## MnWO4 in P2/c, temperature: 300, mass of: W, mass: 96.0
Boltzmann equation in PET-OMat, on a structure that the potential relaxed and DFT didn't, with W's mass set to 96 results
relative coherence contribution to the lattice thermal conductivity at room temperature (BTE, machine-learned potential, mass of one element modified): 4.98 %
MLP-BTE ratio of four-phonon to total scattering for heat-conducting modes at room temperature, with the mass of one atomic species altered: 4.9 %
mean free path Λ$_{50}$ at which the normalized cumulative κ$_{lat}$ reaches 0.5 (BTE with an ML potential, one element's mass modified, T = 300 K): 18.2 nm
κ$_{lat}$(300 K) along the a axis from the BTE with MLIP force constants and mass substitution on one element: 5.02 W m⁻¹ K⁻¹
b-axis lattice thermal conductivity κ$_{lat}$ at room temperature with mass substitution on one element (machine-learned interatomic potential, phonon BTE): 4.29 W m⁻¹ K⁻¹
c-axis κ$_{L}$ at room temperature (MLIP, phonon BTE, one element's mass modified): 7.87 W m⁻¹ K⁻¹

## rhombohedral ordered NaGa$_{0.5}$Al$_{0.5}$O$_{2}$ in R$\bar{3}$m, temperature: 300, mass of: Na, mass: 107.9
Boltzmann equation in PET-MAD, on a structure that the potential relaxed and DFT didn't, with Na's mass set to 107.9 results
relative coherence contribution to the lattice thermal conductivity at room temperature (BTE, machine-learned potential, mass of one element modified): 2.45 %
MLP-BTE ratio of four-phonon to total scattering for heat-conducting modes at room temperature, with the mass of one atomic species altered: 8.4 %
mean free path Λ$_{50}$ at which the normalized cumulative κ$_{lat}$ reaches 0.5 (BTE with an ML potential, one element's mass modified, T = 300 K): 18.3 nm
κ$_{lat}$(300 K) along the a axis from the BTE with MLIP force constants and mass substitution on one element: 14.39 W m⁻¹ K⁻¹
b-axis lattice thermal conductivity κ$_{lat}$ at room temperature with mass substitution on one element (machine-learned interatomic potential, phonon BTE): 14.39 W m⁻¹ K⁻¹
c-axis κ$_{L}$ at room temperature (MLIP, phonon BTE, one element's mass modified): 7.99 W m⁻¹ K⁻¹